Calculated properties

| crystal | symmetry | functional | net magnetization [Bohr magnetons per atom] |
|---|---|---|---|
| orthorhombic In2Eu5Sb6 | #55 | r2SCAN+rVV10 | 2.68 |